First-principles data

MoSi2(10-11) surface reaction SiCl3* → SiCl2* + Cl* (hexagonal crystal structure, Si-terminated slab) / rev-vdW-DF2 (remark: the saddle is mainly another motion than the bond's breaking) / r(Cl···Si) of the scissile bond in the transition structure: 2.10 Å / imaginary frequency of the transition state (magnitude, rigid slab): 49 1/cm / Bader charge on the adsorbate in the transition state (net): -0.27 e / ZPE difference between transition state and initial state: -0.01 eV